With r2SCAN+rVV10, we obtain for a bilayer of GaSe-type Ga2SSe (S-Ga-Ga-Se from the bottom) on PtSe2 in AbC AbbA stacking (site order bottom to top, uppercase = anion, coherently strained layers) (remark: not checked against measurements) a valence band maximum with respect to the top-side vacuum level, at 0.21 of the Γ→K distance of -5.484 eV, a VBM weight on layer 1 from the bottom of 72 %, a VBM weight on layer 2 from the bottom of 28 %, a CBM with respect to the top-surface vacuum level (at 0.48 of the distance from Γ to M) of -3.996 eV, a layer-projected weight of the conduction band minimum (CBM) on layer 1 from the bottom of 96 % and a layer-projected weight of the conduction band minimum (CBM) on layer 2 from the bottom of 4 %.

With HSE06 on r2SCAN+rVV10 geometries, we obtain for double-layer MoSSe with AbA BcB stacking order and Se-terminated outer surfaces (planes Se, Mo, S, S, Mo, Se) (ε_biaxial = +4%, registry given bottom first, anions in caps) (remark: not checked against measurements) a valence band maximum at the Γ point with respect to the top-surface vacuum level of -4.971 eV, a VBM weight on layer 1 from the bottom of 46 %, a VBM weight on layer 2 from the bottom of 54 %, a CB edge position (K point) vs. top vacuum level of -4.381 eV, a layer-projected weight of the conduction band minimum (CBM) on layer 1 from the bottom of 100 % and a layer-projected weight of the conduction band minimum (CBM) on layer 2 from the bottom of 0.00 %.

With HSE06 on r2SCAN+rVV10 geometries, we obtain for an AbC AbC parallel bilayer, CdI2-type ZnBr2 on SnS2 (site order bottom to top, uppercase = anion, coherently strained layers) (remark: not checked against measurements) a VBM energy at 0.32 of the Γ→M path referenced to the vacuum level above of -7.384 eV, a VBM weight on layer 1 from the bottom of 98 %, a VBM weight on layer 2 from the bottom of 2 %, a vacuum-aligned CBM at M (top-side vacuum reference) of -4.896 eV, a layer-projected weight of the conduction band minimum (CBM) on layer 1 from the bottom of 99 % and a layer-projected weight of the conduction band minimum (CBM) on layer 2 from the bottom of 1 %.

With r2SCAN+rVV10, we obtain for a bilayer of GaSe-type GaInS2 (S-Ga-In-S from the bottom) on PtSe2 in AbC BccB stacking (site order bottom to top, uppercase = anion, coherently strained layers) (remark: not checked against measurements) a valence band maximum with respect to the top-side vacuum level, at 0.21 of the Γ→K distance of -6.263 eV, a VBM weight on layer 1 from the bottom of 73 %, a VBM weight on layer 2 from the bottom of 27 %, a CBM with respect to the top-surface vacuum level (at 0.48 of the distance from Γ to M) of -4.742 eV, a layer-projected weight of the conduction band minimum (CBM) on layer 1 from the bottom of 96 % and a layer-projected weight of the conduction band minimum (CBM) on layer 2 from the bottom of 4 %.

Calculations on monolayer SnSiSe2 in the SnS structure, Si and Se on top, Sn and Se at the bottom (after relaxation of an initially polar structure) with r2SCAN+rVV10 (remark: not checked against measurements; another form is lower than the polar one) yield an E_VBM − E_vac,above at k = 0.80·ΓX of -5.469 eV and a CB edge position (Y point) vs. top vacuum level of -4.411 eV.

Calculations on a bilayer of SnSSe (S-Sn-Se from the bottom) on SnS2 in AbC BaC stacking (sites lettered from the bottom, anions in capitals, strained to a common lattice) with HSE06 on r2SCAN+rVV10 geometries (remark: not checked against measurements) yield a valence band maximum at the Γ point with respect to the top-surface vacuum level of -6.447 eV, a VBM weight on layer 1 from the bottom of 0.00 %, a VBM weight on layer 2 from the bottom of 100 %, a vacuum-aligned CBM at M (top-side vacuum reference) of -4.825 eV, a layer-projected weight of the conduction band minimum (CBM) on layer 1 from the bottom of 28 % and a layer-projected weight of the conduction band minimum (CBM) on layer 2 from the bottom of 72 %.

Calculations on an antiparallel bilayer of CdI2-type ZnBr2 with AbC AcB stacking (atomic planes listed from the bottom, A/B/C for anions and a/b/c for cations) with DFT-LDA (remark: not checked against measurements) yield an absolute VBM position (referenced to the vacuum above) of -6.986 eV and a CB edge position vs. top vacuum level of -3.750 eV.

Calculations on a 6-layer stack of WSe2 in AbA BcB AbA BcB CaC BcB stacking (sites lettered from the bottom, anions in capitals) with HSE06 on r2SCAN+rVV10 geometries (remark: not checked against measurements) yield a valence band maximum at the Γ point with respect to the top-surface vacuum level of -5.225 eV, a VBM weight on layer 1 from the bottom of 1 %, a VBM weight on layer 2 from the bottom of 8 %, a VBM weight on layer 3 from the bottom of 18 %, a VBM weight on layer 4 from the bottom of 33 % and a VBM weight on layer 5 from the bottom of 32 %.

Calculations on PtSSe (S-Pt-Se from the top) on GaS in the AbbA BaC stacking (site order bottom to top, uppercase = anion, coherently strained layers) with optB86b-vdW (remark: not checked against measurements) yield an absolute VBM position (referenced to the vacuum above) of -6.495 eV and a CB edge position vs. top vacuum level of -4.983 eV.

With optB86b-vdW, we obtain for a bilayer of SnSSe (Se-Sn-S from the bottom) on ZrS2 in AbC AcB stacking (sites lettered from the bottom, anions in capitals, strained to a common lattice) (remark: not checked against measurements) an absolute VBM position (referenced to the vacuum above) of -6.309 eV and a CB edge position vs. top vacuum level of -5.639 eV.

With rev-vdW-DF2 with spin-orbit coupling, we obtain for a parallel bilayer of GaSe-type AlSe on HfSe2 in AbC BccB stacking (site order bottom to top, uppercase = anion, coherently strained layers) (remark: not checked against measurements) a valence band maximum at the Γ point with respect to the top-surface vacuum level of -5.472 eV, a VBM weight on layer 1 from the bottom of 100 %, a VBM weight on layer 2 from the bottom of 0.00 %, a vacuum-aligned CBM at M (top-side vacuum reference) of -5.133 eV, a layer-projected weight of the conduction band minimum (CBM) on layer 1 from the bottom of 100 % and a layer-projected weight of the conduction band minimum (CBM) on layer 2 from the bottom of 0.00 %.

Calculations on a bilayer of BiTeBr (Te-Bi-Br from the bottom) in AbC BaC stacking (sites lettered from the bottom, anions in capitals) with r2SCAN+rVV10 (remark: not checked against measurements) yield a valence band maximum with respect to the top-side vacuum level, at 0.24 of the Γ→K distance of -6.752 eV, a VBM weight on layer 1 from the bottom of 5 %, a VBM weight on layer 2 from the bottom of 95 %, a conduction band minimum at Γ relative to the top vacuum level of -5.531 eV, a layer-projected weight of the conduction band minimum (CBM) on layer 1 from the bottom of 92 % and a layer-projected weight of the conduction band minimum (CBM) on layer 2 from the bottom of 8 %.

With optB86b-vdW, we obtain for an AbC–AccA-stacked antiparallel van der Waals heterobilayer of GaSe-type AlS on PtS2 (site order bottom to top, uppercase = anion, coherently strained layers) (remark: not checked against measurements) an absolute VBM position (referenced to the vacuum above) of -5.999 eV and a CB edge position vs. top vacuum level of -4.488 eV.

With optB86b-vdW, we obtain for an antiparallel CdBr2 homobilayer with the stacking sequence AbC AcB (atomic planes listed from the bottom, A/B/C for anions and a/b/c for cations) (remark: not checked against measurements) an absolute VBM position (referenced to the vacuum above) of -7.265 eV and a CB edge position vs. top vacuum level of -4.301 eV.

Calculations on a bilayer of WSiGeN4 (N-Si-N-W-N-Ge-N from the bottom) in AbBcBbA CaAbAaC stacking (atomic planes listed from the bottom, A/B/C for anions and a/b/c for cations) with rev-vdW-DF2 (remark: not checked against measurements) yield an absolute VBM position (referenced to the vacuum above) of -5.718 eV and a CB edge position vs. top vacuum level of -4.696 eV.

Calculations on an AbbA CbbC In2SeTe homobilayer of GaSe-type layers, sequence Te-In-In-Se / Se-In-In-Te from the bottom up (atomic planes listed from the bottom, A/B/C for anions and a/b/c for cations) with r2SCAN+rVV10 (remark: not checked against measurements) yield a valence band maximum with respect to the top-side vacuum level, at 0.12 of the Γ→K distance of -5.431 eV, a VBM weight on layer 1 from the bottom of 50 %, a VBM weight on layer 2 from the bottom of 50 %, a conduction band minimum at Γ relative to the top vacuum level of -4.251 eV, a layer-projected weight of the conduction band minimum (CBM) on layer 1 from the bottom of 50 % and a layer-projected weight of the conduction band minimum (CBM) on layer 2 from the bottom of 50 %.

Calculations on a bilayer of GaSe-type Ga2SSe (S-Ga-Ga-Se from the bottom) on GaS in AbbA CaaC stacking (sites lettered from the bottom, anions in capitals, strained to a common lattice) with optB86b-vdW (remark: not checked against measurements) yield an absolute VBM position (referenced to the vacuum above) of -5.804 eV and a CB edge position vs. top vacuum level of -3.876 eV.

With HSE06 on r2SCAN+rVV10 geometries, we obtain for a 4-layer GaSe slab in the AbbA/BccB/CbbC/BaaB stacking order (atomic planes listed from the bottom, A/B/C for anions and a/b/c for cations) (remark: not checked against measurements) a VBM energy at 0.08 of the Γ→M path referenced to the vacuum level above of -5.750 eV, a VBM weight on layer 1 from the bottom of 13 %, a VBM weight on layer 2 from the bottom of 35 %, a VBM weight on layer 3 from the bottom of 37 %, a VBM weight on layer 4 from the bottom of 15 % and a conduction band minimum at Γ relative to the top vacuum level of -3.618 eV.

Calculations on a bilayer of GaSe-type Ga2SeTe (Se-Ga-Ga-Te from the bottom) in AbbA CbbC stacking (sites lettered from the bottom, anions in capitals) with r2SCAN+rVV10 (remark: not checked against measurements) yield a valence band maximum at the Γ point with respect to the top-surface vacuum level of -5.055 eV, a VBM weight on layer 1 from the bottom of 100 %, a VBM weight on layer 2 from the bottom of 0.00 %, a conduction band minimum at Γ relative to the top vacuum level of -3.696 eV, a layer-projected weight of the conduction band minimum (CBM) on layer 1 from the bottom of 17 % and a layer-projected weight of the conduction band minimum (CBM) on layer 2 from the bottom of 83 %.

With optB86b-vdW, we obtain for a bilayer of GaSe-type GaInS2 (S-Ga-In-S from the bottom) on HfSe2 in AbC BccB stacking (site order bottom to top, uppercase = anion, coherently strained layers) (remark: not checked against measurements) an absolute VBM position (referenced to the vacuum above) of -5.983 eV and a CB edge position vs. top vacuum level of -5.508 eV.

With HSE06 on r2SCAN+rVV10 geometries, we obtain for a ZrSSe (S-Zr-Se from the bottom) on ZrS2 bilayer with the ZrS2 layer on AbC and the ZrSSe layer on BcA sites (site order bottom to top, uppercase = anion, coherently strained layers) (remark: not checked against measurements) a valence band maximum at the Γ point with respect to the top-surface vacuum level of -6.408 eV, a VBM weight on layer 1 from the bottom of 0.00 %, a VBM weight on layer 2 from the bottom of 100 %, a vacuum-aligned CBM at M (top-side vacuum reference) of -5.217 eV, a layer-projected weight of the conduction band minimum (CBM) on layer 1 from the bottom of 59 % and a layer-projected weight of the conduction band minimum (CBM) on layer 2 from the bottom of 41 %.

With HSE06 on r2SCAN+rVV10 geometries, we obtain for an antiparallel bilayer of CdI2-type ZnCl2 on GaS in AbbA CbA stacking (sites lettered from the bottom, anions in capitals, strained to a common lattice) (remark: not checked against measurements) a valence band maximum with respect to the top-side vacuum level, at 0.27 of the Γ→K distance of -6.732 eV, a VBM weight on layer 1 from the bottom of 97 %, a VBM weight on layer 2 from the bottom of 3 %, a vacuum-aligned CBM at M (top-side vacuum reference) of -3.481 eV, a layer-projected weight of the conduction band minimum (CBM) on layer 1 from the bottom of 97 % and a layer-projected weight of the conduction band minimum (CBM) on layer 2 from the bottom of 3 %.

With GGA-PBEsol, we obtain for a single CuInP2S6-type layer of CuYP2Se6 (relaxed from a polar start, dipole up) (remark: not checked against measurements; another form is lower than the polar one) an absolute VBM position (referenced to the vacuum above) of -5.524 eV and a CB edge position vs. top vacuum level of -4.239 eV.

With HSE06 on r2SCAN+rVV10 geometries, we obtain for a bilayer of HfSSe (S-Hf-Se from the bottom) in AbC AcB stacking (atomic planes listed from the bottom, A/B/C for anions and a/b/c for cations) (remark: not checked against measurements) a valence band maximum at the Γ point with respect to the top-surface vacuum level of -6.355 eV, a VBM weight on layer 1 from the bottom of 36 %, a VBM weight on layer 2 from the bottom of 64 %, a vacuum-aligned CBM at M (top-side vacuum reference) of -4.879 eV, a layer-projected weight of the conduction band minimum (CBM) on layer 1 from the bottom of 52 % and a layer-projected weight of the conduction band minimum (CBM) on layer 2 from the bottom of 48 %.